DFT results

Compound & Space group & System & Method & Remark & Result \\
\hline
the gas-phase reaction CH3NCHC(CH2)OH → CH2C(OH)CHN + CH3 & - & - & r2SCAN+rVV10//PBE0-D3(BJ) & - & reaction enthalpy at 298 K 308.6 kJ mol⁻¹ \\
adsorbate-free Co(0001) surface & - & ordered monolayer of the amine C8H19N (R-NH2 → RNH2*, R = octyl), Γ = 4.76 molecules nm⁻², 1/cell & BEEF-vdW on rev-vdW-DF2 geometries & not checked against measurements; uncertain by about 0.2 μB & spin moment of the ferromagnetic slab after coating minus that before -0.3 μB per molecule \\
amorphous WO3 with 4.1 OH per nm² (a model of tungsten's native oxide) & - & reaction [C4H9S]* + MoO2Cl2 → Cl* + [C4H9S]MoO2Cl at a full inhibitor layer of butanethiol (bound by BuSH + OH* → C4H9S* + H2O; 4.1 per nm²), less one molecule per cell,, 1.46 nm² cell, gas at 10 Pa & transition-state theory on rev-vdW-DF2//r2SCAN+rVV10 & not checked against measurements; from a constrained structure, not a true saddle; in the adsorbed product the ligand only bridges to the surface; one patch of a glass that a learned potential made; other bonds change too; with estimated vibrations & log10 of the rate constant of the reverse reaction in s⁻¹ at 400 °C 10.4 \\
bare W(110) & - & Mo(CO)6 adsorbed on a full inhibitor layer of benzaldehyde (bound by benzaldehyde → C7H5O* + ½ H2; 2.0 per nm²), less one molecule per cell,, 1.48 nm² cell & rev-vdW-DF2//r2SCAN+rVV10 & not checked against measurements; the adsorbed molecule has taken so much charge that it has all but reacted & molecular adsorption energy (negative if bound) -4.74 eV \\
SiO* → O* + Si* on Al/Rh-terminated RhAl(110) & - & - & harmonic transition-state theory on RPBE//rev-vdW-DF2 & - & log10 k$_{fwd}$ (s⁻¹) at 200 °C 4.6; log10 k$_{fwd}$ (s⁻¹) at 300 °C 6.0; log10 k$_{fwd}$ (s⁻¹) at 400 °C 7.1; 300 °C reverse rate constant per site at unit coverages, log10(k/s⁻¹) 10.6; log10 of the reactive sticking coefficient at 300 °C 0.0 \\
cluster of 2 rhodium atoms on the (101) face of α-cristobalite SiO$_{2}$ bearing 4.9 silicon-bound CH$_{3}$ groups per square nanometer & - & most stable structure located, not reacted with the substrate & HSE06+D3(BJ)//r2SCAN+rVV10 & the same calculation in r2SCAN+rVV10 missed its lab check; rests on an intact structure that is metastable against reacting with the surface & E$_{b}$ = (E$_{slab}$ + n E$_{atom}$ − E$_{cluster}$/slab)/n 1.52 eV \\
amorphous In-Ga-Zn oxide (In:Ga:Zn = 2:1:2) & - & O atom (bonded to 1 In, 1 Ga and 2 Zn at 1.87 to 2.16 Å), defect-free, quenched sample 2 & DFT (r2SCAN) & such values missed their lab check; a learned potential made the glass; the sign means little, as η is near 1 & nuclear quadrupole coupling constant C_Q of ¹⁷O 2.53 MHz; quadrupolar asymmetry parameter η$_{Q}$ 0.96 \\
N-for-O substitution at the (100) 180° domain wall of tetragonal PbTiO$_{3}$ & - & epitaxially strained to SrTiO$_{3}$ (a and b fixed), charge state q = -1, defect at fractional coordinates (0, 0.5, 0.5) of the non-polar parent cell, one defect per 65 Å² of wall, planar wall motion & LDA on r2SCAN+rVV10 geometries & not checked against measurements; may not be converged with the cell's length & clean-wall barrier for an equal wall area 0.360 eV \\
1L MoS$_{2}$ covered by amorphous HfO$_{2}$ & - & interstitial H (charge +1; 3.7 Å into the amorphous HfO2 from the interface; nearest its centre are H at 0.0 Å, O at 1.0 Å and O at 1.4 Å) in a stack & PBEsol on HSE06+D3(BJ) geometries & atoms' shifts narrowly missed their lab check; one small model of the interface & defect-induced initial-state O 1s core-level shift for one atom 2.8 Å from the defect center 0.25 eV; defect-induced initial-state Hf 4f core-level shift for one atom 2.8 Å from the defect center 0.18 eV; defect-induced initial-state O 1s core-level shift for one atom 2.9 Å from the defect center 0.14 eV; defect-induced initial-state O 1s core-level shift for one atom 3.0 Å from the defect center 0.19 eV; defect-induced initial-state O 1s core-level shift for one atom 3.1 Å from the defect center 0.16 eV; defect-induced initial-state Hf 4f core-level shift for one atom 3.1 Å from the defect center 0.20 eV \\
hydrogen ion (proton) bound to O at the 180° ferroelectric domain wall on (100) in polar orthorhombic (Pca2₁) Hf$_{0.5}$Zr$_{0.5}$O$_{2}$ & - & wall: tetragonal pattern retained and polar layers in register, cation order: alternating planes along c, charge: +1, defect position: (0.25, 0.75, 0.25) in nonpolar parent cell, site: O (CN 3), wall area per defect: 51 Å², wall motion: O stays in its cation tetrahedron & PBEsol on r2SCAN+rVV10 geometries & not checked against measurements; the fixed cell favours places midway through a step; depends on the cell's width; a lower path may be missing; uncorrected for its images' field, which can attract the wall & energy barrier for the domain wall to step through the defect in the easier direction 0.523 eV; domain-wall step barrier through the defect, harder direction 0.557 eV; E$_{a}$ for domain-wall motion past the defect (overall, easy direction) 0.548 eV; overall DW propagation barrier across the defect site (harder direction) 0.557 eV \\
α-Al$_{2}$O$_{3}$ & R$\bar{3}$c & As replacing O, net charge +1 e & DFT (r2SCAN) & such values missed their lab check & initial-state O 1s core-level binding energy shift relative to the pristine crystal for an atom 3.0 Å from the defect center (2nd highest value among 3 inequivalent site types at that distance) 0.51 eV; initial-state ΔE$_{B}$(O 1s), defective minus perfect crystal, for a single atom 3.0 Å from the defect centre (highest signed value of 3 site types there) 0.66 eV; O 1s XPS binding energy shift from the pristine host (initial-state approximation, one atom 3.3 Å away from the defect center) 0.93 eV; O 1s XPS binding energy shift from the pristine host (initial-state approximation, one atom 4.4 Å away from the defect center) 0.89 eV \\
gaseous Au(N2) & - & name: (dinitrogen)gold & PBE0-D3(BJ)//ωB97X-D3(BJ) & not checked against measurements & IP_vert 9.13 eV; IE_ad (rearranged cation structure) 8.12 eV; vertical electron affinity (VEA) 2.06 eV; adiabatic electron affinity EA_ad 2.08 eV; E(neutral) − E(anion) at the anion's equilibrium geometry 2.09 eV \\
180° ferroelectric domain wall lying in the (10$\bar{1}$0) plane of wurtzite Al$_{0.574}$Mg$_{0.213}$Zr$_{0.213}$N & - & IDB* boundary (zigzag), random-alloy model with 216 sites, one configuration only & LDA on r2SCAN+rVV10 geometries & not checked against measurements; the path didn't fully converge & mean ΔE$_{DW}$,mig (flat wall, single step) 218 mJ/m² \\
gas-phase reaction MoOCl4 → MoCl4 + O & - & - & ωB97M-V//PBE0-D3(BJ) & not checked against measurements; unsure, as CCSD(T) disagrees & bond dissociation enthalpy (BDE) at 298 K 424.9 kJ mol⁻¹; ΔG (298 K, 1 bar) 379 kJ mol⁻¹; ΔG (500 K, 1 bar) 349 kJ mol⁻¹; ΔG (700 K, 1 bar) 320 kJ mol⁻¹ \\
single CH$_{4}$ molecule on freestanding graphene with a pore formed by removing one six-carbon ring and substituting N for the 6 edge atoms & - & - & HSE06-D3(BJ) on r2SCAN+rVV10 geometries & r2SCAN+rVV10 missed its lab check on the few such cases measured; the molecule can also react with the sheet; partly strain, at r2SCAN+rVV10's lattice constant & permeation TS energy (gas-phase reference) 1.17 eV; through-plane migration barrier (physisorbed state → TS) 1.35 eV \\
AlN & P6$_{3}$mc & (10$\bar{1}$0) cleavage through a layer of interstitial H, B4 structure, planar density of hydrogen atoms 1.62/nm², equivalent to 1 in 4 primitive cells of the plane, zero net cell charge, atomic layers 1.79 Å apart at the cleavage plane, each half ending in Al and N & PBEsol on rescaled r2SCAN geometries & not checked against measurements & change in rigid work of separation per H atom relative to the pure crystal -0.98 eV; critical stress σ$_{c}$ for rigid cleavage, estimated at the r²SCAN peak-stress opening 40.8 GPa; relative change in peak traction compared with the pure crystal, estimated at the r2SCAN peak opening -3.1 % \\
a-InGaZnO$_{4}$ obtained at a quenching rate of 3 K ps⁻¹ & - & H atom (neighbours Zn at 1.66 Å (which has 4 O); nearest O at 2.10 and 2.19 Å) at interstitial H (charge 0; as H on metal; nearest metals Zn at 1.7 Å, Ga at 2.2 Å, Ga at 2.7 Å, In at 2.9 Å and Zn at 3.2 Å) & DFT (r2SCAN) & a learned potential made the glass; this form is never the stable one in HSE06 & ¹H a$_{iso}$ 804 MHz; smallest-magnitude eigenvalue of the ¹H hyperfine matrix 802 MHz; principal value of A(¹H) with the second-largest magnitude 803 MHz; largest-magnitude eigenvalue of the ¹H hyperfine matrix 806 MHz \\
amorphous In-Zn-O with In:Zn = 1:3 & - & Zn atom (bonded to 4 O; 3.29 Å from the defect) at an O vacancy (charge +2; the missing O was bonded to 4 In; nearest metals In at 2.2 Å, In at 2.5 Å, In at 2.6 Å, In at 2.6 Å and Zn at 2.9 Å) & HSE06 on r2SCAN geometries & such values missed their lab check; a learned potential made the glass & ⁶⁷Zn quadrupolar coupling constant C_Q -10.5 MHz \\
wurtzite-phase AlN (0001) layer between two grounded Hf-terminated HfN (111) contacts & - & 8 cation layers thick, rock-salt HfN strained to match the film, abrupt interfaces, single domain & r2SCAN+rVV10 & not checked against measurements & lower principal misfit strain in the electrode fitted to the film (+ tensile, − compressive) -2.8 %; highest eigenvalue of the in-plane strain tensor of the electrode matched to the film (tension positive) -2.8 % \\
gas-phase dissociative ionization e⁻ + SiH2(nPr) → SiH2⁺ + nPr + 2 e⁻ & - & - & B2GP-PLYP-D3(BJ)//ωB97X-D3(BJ) & not checked against measurements & thermodynamic energy threshold E$_{thr}$ at 0 K 11.54 eV \\
Lu-substituted Ga$_{0.75}$Sc$_{0.25}$N in the layered hexagonal phase, kept flat, with Lu at 8.33% cation-site occupancy & - & fully relaxed, single Ga$_{32}$Sc$_{12}$Lu$_{4}$N$_{48}$ SQS & r2SCAN+rVV10 & - & cell volume normalized per cation site 23.82 Å3; c/a axial ratio 1.323 \\
clean ($\bar{1}$11)-oriented monoclinic HfO$_{2}$ surface & - & surface Hf atom (bonded to 6 O and H, and to C of the adsorbate; 0.8 Å below the adsorbate-free surface's top heavy atom) beside intact adsorbed GaEt3, coverage 0.76 × 10¹⁴ cm⁻² & r2SCAN+rVV10 & - & min. Hf-O bond distance 2.03 angstrom; largest bond length d(Hf–O) 2.26 angstrom; bonded Hf–H distance 2.35 angstrom; d(Hf–C_ads) 2.78 angstrom \\
the gas-phase dissociation GaCl2(NSi2H6)⁺ → GaCl(NSi2H6)⁺ + Cl & - & - & ωB97M-V//ωB97X-D3(BJ) & not checked against measurements & energy change on dissociation at 0 K 2.17 eV \\
aqueous-phase ligand substitution [Cu(H$_{2}$O)$_{6}$]²⁺ + C$_{4}$H$_{4}$NO$_{2}$⁻ → [Cu(C$_{4}$H$_{4}$NO$_{2}$)(H$_{2}$O)$_{4}$]⁺ + 2 H$_{2}$O & - & ligand, in any protonation state: succinimidate & r2SCAN-D4/SMD//B3LYP-D4 with no outer waters & the same calculation in ωB97M-V/SMD missed its lab check; the method's mean absolute error on like measurements is 8.8 log units & log K for binding at 25 °C 15.7 \\